Simulation summary

niobium tungsten chromium nitride (NbWCr<sub>2</sub>N<sub>2</sub>) (P4/nmm, #129) (ε<sub>biax</sub> = +1.5% in the (100) plane) was studied in DFT-LDA, where its density of states within about 0.4 eV of the Fermi level equals 0.458 states/eV per atom, its energy relative to the unstrained cell equals 8.245 meV/atom and its mean in-plane stress, positive in tension equals 8.338 GPa.

La2MgIn9 (P-3m1) was studied in DFT (PBE), where its density of states within about 0.4 eV of the Fermi level equals 0.510 states/eV per atom.

platinum mercury telluride (Pt<sub>2</sub>HgTe<sub>3</sub>) (P-3m1, #164) (ε<sub>biax</sub> = -3% in the (0001) plane) was studied in DFT (PBEsol), where its density of states within about 0.4 eV of the Fermi level equals 0.247 states/eV per atom, its energy relative to the unstrained cell equals 14.97 meV/atom and its mean in-plane stress, positive in tension equals -3.404 GPa.

Within DFT (PBEsol), TaNb2N3 (Amm2) (-1% uniaxial strain along [100]) is found to have a density of states within about 0.4 eV of the Fermi level of 0.207 states/eV per atom.

Within DFT-LDA, CoZnSe2 (Cm) is found to have a density of states within about 0.4 eV of the Fermi level of 0.806 states/eV per atom and a largest spin moment on one atom of 1.615 μB.

intermetallic IrCu<sub>5</sub>Al<sub>6</sub> (Pmmm, #47) was studied in r2SCAN+SOC, where its density of states within about 0.4 eV of the Fermi level equals 0.214 states/eV per atom.

NaScN<sub>2</sub>I<sub>2</sub> (P4/mbm, #127) was studied in DFT (PBEsol), where its density of states within about 0.4 eV of the Fermi level equals 0.371 states/eV per atom.

Within DFT (PBEsol), ordered Hf<sub>0.5</sub>Ti<sub>0.5</sub>N (P4/mmm, #123) (strained +4.5% in shear between [110] and [001]) is found to have a density of states within about 0.4 eV of the Fermi level of 0.372 states/eV per atom.